Calculated properties

Sr-doped m-Hf0.5Zr0.5O2 (space group P21/c), 3.12 cat.% Sr, with 1.56% compensating and 3.12% uncompensated vacancies on the O sites, fully relaxed Zr16Hf15SrO61 supercell, one special quasi-random structure by LDA (remark: not checked against measurements) -> min(apc, bpc, cpc) 5.065 angstrom, length of the middle pseudocubic axis 5.172 angstrom, longest pseudocubic lattice parameter 5.215 angstrom
Ti-doped orthorhombic Pbcn HfO2 with 12.5% of cation sites doped, on a (001) polar-phase template at -2% epitaxial strain, in its own energetically favored orientation, one Hf28Ti4O64 quasirandom configuration by r²SCAN (remark: not checked against measurements) -> min(apc, bpc, cpc) 4.890 angstrom, length of the middle pseudocubic axis 5.134 angstrom, longest pseudocubic lattice parameter 5.703 angstrom
antipolar orthorhombic (Pbca) ZrO2 with Ga on 12.5% of the cation sites and compensating vacancies on 3.12% of the O sites, clamped to the polar phase's (001) plane at +2% biaxial strain, in its own lowest orientation, one quasi-random Zr28Ga4O62 cell by LDA (remark: not checked against measurements) -> min(apc, bpc, cpc) 4.874 angstrom, length of the middle pseudocubic axis 5.103 angstrom, longest pseudocubic lattice parameter 5.295 angstrom
non-polar orthorhombic (Pbcn) HfO2 with Al on 3.12% of the cation sites and H on 1.56% of the anion sites, stress-free, one quasi-random Hf31AlO63H cell by r²SCAN (remark: not checked against measurements) -> min(apc, bpc, cpc) 4.899 angstrom, length of the middle pseudocubic axis 5.205 angstrom, longest pseudocubic lattice parameter 5.725 angstrom
polar orthorhombic (Pca21) ZrO2, clamped to the polar phase's (101) plane at +1% biaxial strain, in its own lowest orientation by PBEsol (remark: not checked against measurements) -> min(apc, bpc, cpc) 5.062 angstrom, length of the middle pseudocubic axis 5.101 angstrom, longest pseudocubic lattice parameter 5.276 angstrom
antipolar Pbca-Hf0.5Zr0.5O2 with 3.12% of the host cations replaced by zinc and 3.12% by tungsten, fully relaxed Hf15Zr15ZnWO64 supercell, one special quasi-random structure by LDA (remark: not checked against measurements) -> min(apc, bpc, cpc) 4.960 angstrom, length of the middle pseudocubic axis 5.011 angstrom, longest pseudocubic lattice parameter 5.182 angstrom
C-doped tetragonal (P42/nmc) Hf0.5Zr0.5O2 with C on 3.12% of anion sites and charge-compensating O vacancies on 3.12% of O sites, fully relaxed Hf16Zr16C2O60 supercell, one special quasi-random structure by PBEsol (remark: not checked against measurements) -> min(apc, bpc, cpc) 5.073 angstrom, length of the middle pseudocubic axis 5.077 angstrom, longest pseudocubic lattice parameter 5.129 angstrom
Ho-doped monoclinic ZrO2 (P21/c) with Ho on 18.8% of cation sites and charge-compensating vacancies on 4.69% of O sites, fully relaxed Zr26Ho6O61 supercell, one special quasi-random structure by HSE06 (remark: not checked against measurements) -> min(apc, bpc, cpc) 5.217 angstrom, length of the middle pseudocubic axis 5.229 angstrom, longest pseudocubic lattice parameter 5.356 angstrom
polar o-HfO2 with 6.25% of the cations replaced by Y and 1.56% of the O sites left vacant as compensation, on a (111) polar-phase template at +1% epitaxial strain, in its own energetically favored orientation, one Hf30Y2O63 quasirandom configuration by LDA (remark: not checked against measurements) -> min(apc, bpc, cpc) 5.014 angstrom, length of the middle pseudocubic axis 5.047 angstrom, longest pseudocubic lattice parameter 5.211 angstrom
monoclinic (P21/c) Hf0.75Zr0.25O2 with Ca on 3.12% of the cation sites and compensating vacancies on 1.56% of the O sites, stress-free, one quasi-random Hf23Zr8CaO63 cell by r2SCAN+rVV10 (remark: not checked against measurements) -> min(apc, bpc, cpc) 5.113 angstrom, length of the middle pseudocubic axis 5.197 angstrom, longest pseudocubic lattice parameter 5.283 angstrom
Ce-doped orthorhombic Pbcn HfO2 with 6.25% of cation sites doped, on a (001) polar-phase template at +1% epitaxial strain, in its own energetically favored orientation, one Hf30Ce2O64 quasirandom configuration by r2SCAN+rVV10 (remark: not checked against measurements) -> min(apc, bpc, cpc) 5.097 angstrom, length of the middle pseudocubic axis 5.304 angstrom, longest pseudocubic lattice parameter 5.567 angstrom
polar o-HfO2 with 6.25% of the cations replaced by La and 1.56% of the O sites left vacant as compensation, on a (111) polar-phase template at -1% epitaxial strain, in its own energetically favored orientation, one Hf30La2O63 quasirandom configuration by r2SCAN+rVV10 (remark: not checked against measurements) -> min(apc, bpc, cpc) 5.027 angstrom, length of the middle pseudocubic axis 5.082 angstrom, longest pseudocubic lattice parameter 5.238 angstrom